According to RPBE on r2SCAN geometries, B on Ta's site in amorphous Ta4N (mean over sites) (remark: not checked against measurements; a learned potential made the glass) has a substitutional defect formation energy (bulk B and bulk Ta reservoirs) of 0.79 eV.
At the RPBE on r2SCAN geometries level, K on Ta's site in amorphous Ta50Si20N30 (mean over sites) (remark: not checked against measurements; a learned potential made the glass) shows a substitutional defect formation energy (bulk K and bulk Ta reservoirs) of 3.87 eV.
At the BEEF-vdW on rescaled rev-vdW-DF2 geometries level, As in place of one Ti atom 0.2 Å below the Si/Ti-terminated Ti5Si3(0001) surface (remark: the same calculation in rev-vdW-DF2 missed its lab check on pure metals; a whole plane shifted sideways, so it may depend on the slab's size) shows an E_subst for As replacing Ti, with μ(As) = E(AsH3, gas) − (3/2)E(H2, gas) and μ(Ti) = E(solid Ti) per atom of -0.60 eV and a seg. energy (ref. like site at depth 5.1 Å, negative favors this site) of -1.87 eV.
At the PBEsol on r2SCAN geometries level, Zr on Ti's site in amorphous Ti38B25N37 (mean over sites) (remark: not checked against measurements; a learned potential made the glass) shows a substitutional defect formation energy (bulk Zr and bulk Ti reservoirs) of 0.35 eV.
At the r2SCAN+rVV10 on rescaled rev-vdW-DF2 geometries level, one Zr atom replacing an Si atom in the topmost plane of the tetragonal MoSi2(110) surface terminated by both Mo and Si (remark: the same calculation in rev-vdW-DF2 missed its lab check on pure metals) shows an energy to replace one silicon atom with zirconium using the elemental solids as reservoirs of -0.06 eV and a seg. energy (ref. like site at depth 4.5 Å, negative favors this site) of -2.05 eV.
According to RPBE on rescaled rev-vdW-DF2 geometries, Zn at one outermost-plane Si site of the Si-terminated C49-TiSi2(021) slab (cell axes ordered a < c < b) (remark: the same calculation in rev-vdW-DF2 missed its lab check on pure metals; the real surface would probably be partly covered by its own adatoms; metastable, as the impurity lies lower away from the site) has an energy to replace one silicon atom with zinc using the elemental solids as reservoirs of 0.27 eV and a seg. energy (ref. like site at depth 5.4 Å, negative favors this site) of -0.33 eV.
At the RPBE on r2SCAN geometries level, Re at an Zr site in a-ZrB2 (averaged over the different sites) (remark: not checked against measurements; a learned potential made the glass) shows a substitutional defect formation energy (bulk Re and bulk Zr reservoirs) of 1.59 eV.
According to RPBE on rescaled rev-vdW-DF2 geometries, Ir in place of one Si atom 0.5 Å below the Si-terminated tetragonal WSi2(112) surface (remark: the same calculation in rev-vdW-DF2 missed its lab check on pure metals) has an energy to replace one silicon atom with iridium using the elemental solids as reservoirs of -0.05 eV and a seg. energy (ref. like site at depth 4.4 Å, negative favors this site) of -2.27 eV.